Calculated properties

Nb2BeB2 in Cmcm | r2SCAN | heat of formation: -0.7 eV per atom
NaSbSe2 in C2/c, gap: HSE06, wavelength: 589, thickness: 500 | r2SCAN with spin-orbit coupling, by independent particles and with the shift to HSE06's gap | difference in optical absorption threshold between polarizations including spin-orbit interaction: 0.79 eV | α_SOC(589 nm): 14.18 per μm | maximum theoretical photovoltaic efficiency of a 500 nm thick absorber layer including spin-orbit coupling: 21.7 % | IPA optical dielectric constant including spin-orbit interaction: 10.43
CuScCl4 in I41/a | r2SCAN+D4 | mean atomic volume: 20 Å^3/atom
LuCr2Ga in Fm-3m | r2SCAN+rVV10 | conduction-band density of states effective mass: 1.74 m_e | minimum directional electron effective mass: 0.41 m_e | effective electron mass m_n* in the direction of largest mass: 0.41 m_e | energy separation to the next conduction band at the CBM: 0.99 eV | DOS effective mass m_d* for holes: 1.36 m_e | smallest principal effective mass of holes: 0.70 m_e
HoThSbO2 in I4mm | r2SCAN | mass density: 9.31 g/cc
Hg7Sb2 in R-3 | r2SCAN+rVV10 | mass density: 11.50 g/cc | cohesive energy per atom: 1.15 eV per atom | total DOS at the Fermi energy: 0.13 per eV per atom
K2TeF6 in P-3 | r2SCAN | heat of formation: -2.6 eV per atom
KBe2Br3Cl2 in Cm | r2SCAN+rVV10 | mass density: 3.07 g/cc | cohesive energy per atom: 3.53 eV per atom